Relaxed structures from a DFT study of a free-standing (101) film of 5 cation layers cut from tetragonal (P42/nmc) ZrO2; indexed on a 3.6 × 3.6 × 5.2 Å cell, with 1 HCl taken up on each face per 45 Å² cell

They can include metastable forms, forms that only their symmetry keeps from distorting, and reference structures, such as a clean host or a free molecule. Many lattices were held, and may come from another functional. Learned potentials proposed many of the starting structures, and made any amorphous part.

A film (2 Cl, 2 H, 40 O and 20 Zr atoms), relaxed in r2SCAN+rVV10:
64
Lattice="7.1895 0 0 3.5947 6.3247 0 0 0 31.3" pbc="T T F"
Cl 5.527 1.502 7.015
H 0.127 0.201 7.641
O 0.44 0.02 8.539
O 3.503 0.197 8.952
O 8.975 3.656 9.042
O 5.443 3.724 9.094
Zr 5.313 1.485 9.453
Zr 7.216 4.61 9.612
Zr 3.612 4.537 9.74
Zr 1.841 1.383 9.772
O 7.141 2.105 10.26
O 3.646 2.369 10.251
O 9.189 5.936 10.431
O 5.234 5.843 10.635
O 7.272 4.436 11.637
O 3.528 4.396 11.788
O 1.84 1.71 11.94
O 5.375 1.631 12.103
Zr 9.014 5.727 12.53
Zr 3.623 2.517 12.648
Zr 7.185 2.529 12.559
Zr 5.394 5.69 12.654
O 3.585 0.209 13.191
O 7.22 0.253 13.198
O 5.44 3.811 13.464
O 8.943 3.824 13.493
O 3.618 2.368 14.689
O 7.182 2.362 14.655
O 5.398 5.949 14.992
O 8.997 5.959 14.955
Zr 7.182 0.502 15.549
Zr 8.98 3.678 15.53
Zr 3.617 0.468 15.588
Zr 5.406 3.641 15.569
O 3.597 4.514 16.139
O 7.192 4.497 16.164
O 1.798 1.773 16.419
O 5.421 1.78 16.456
O 3.692 0.306 17.622
O 7.154 0.329 17.656
O 5.36 3.886 17.92
O 9.012 3.931 17.943
Zr 1.75 1.646 18.448
Zr 5.397 1.611 18.55
Zr 3.607 4.775 18.486
Zr 7.162 4.727 18.604
O 7.194 2.531 18.966
O 3.551 2.417 19.172
O 5.48 6.084 19.293
O 8.952 6.015 19.495
O 3.886 4.575 20.513
O 6.975 4.555 20.718
O 1.72 1.773 20.821
O 5.437 2.039 20.887
Zr 3.519 2.701 21.323
Zr 5.374 5.99 21.33
Zr 8.933 5.888 21.505
Zr 7.279 2.651 21.774
O 7.128 0.391 21.992
O 3.592 0.538 22.076
O 9.104 3.97 22.133
Cl 5.078 4.068 23.168
O 7.539 2.345 23.692
H 7.831 3.044 24.285
